formula	space group	system	method	result
Co4Pt5	I4/mmm	-	EAM (force field)	lowest q = 0 optical phonon frequency ν_opt (minus sign if imaginary) 92.85 cm⁻¹
SrCaNI	P6₃mc, no. 186	-	PET-OMAD-S (machine-learned potential)	lowest q = 0 optical phonon frequency ν_opt (minus sign if imaginary) 47.08 cm⁻¹; Tr(κ_L)/3 at room temperature 2.530 W m-1 K-1; lattice thermal conductivity κ_⊥ (normal to c) at room temperature 3.043 W m-1 K-1; lattice thermal conductivity κ_L along c at room temperature 1.503 W m-1 K-1; average κ_L at room temperature (isotopically pure) 2.534 W m-1 K-1
CsNbCl₆	R-3, no. 148	pressurized to 8 GPa	DFT (r2SCAN)	lowest q = 0 optical phonon frequency ν_opt (minus sign if imaginary) 85.43 cm⁻¹
ordered CdS₀.₇₅Se₀.₂₅	Pmm2, no. 25	-	Stillinger-Weber (force field)	lowest q = 0 optical phonon frequency ν_opt (minus sign if imaginary) 86.25 cm⁻¹